Compound & Space group & Theory & Calculated energy band gap [eV] \\
\hline
BeMnTa & #63 & r2SCAN meta-GGA & 0.00 \\